formula; space group; system; functional; remark; result
HfZrO4; Pc; gold substituting for hafnium, net spin 0 μB at charge -1 and 1 μB at charge -2; HISS; -; "mass-weighted displacement ΔQ between the charge states (-1/-2) 2.13 amu^½ Å; largest displacement of an atom between the charge states (-1/-2) 0.18 Å"
InGaZnO4; P2/m; oxygen self-interstitial neighboring the oxygen self-interstitial, with its cations ordered, net spin 0 μB at charge 0 and 1 μB at charge -1, in a metastable form at charge 0; DD-r2SCAN; "it has rearranged away from the named sites; one charge is never the lowest (negative U); the pair isn't bound at some charges"; "mass-weighted displacement ΔQ between the charge states (0/-1) 7.95 amu^½ Å; largest displacement of an atom between the charge states (0/-1) 1.30 Å"
single Si vacancy in the near-interface region of SiO2 on (111)-oriented Si; -; 8.0 Å into the Si from interface 1, at a site bonded to 4 Si; HSE06; "one site in one model; this method missed its lab check; includes rebonding"; mass-weighted displacement ΔQ between the charge states (0/-2) 11.0 amu^½ Å
β-Si3N4; P63/m; Mg on Si's site next to Si on N's site, on the N site with 3 Si neighbours at a mean 1.74 Å, net spin 0 μB at charge +3 and 1 μB at charge +2; HSE06; it has rearranged away from the named sites; "mass-weighted displacement ΔQ between the charge states (+3/+2) 5.35 amu^½ Å; largest displacement of an atom between the charge states (+3/+2) 1.00 Å"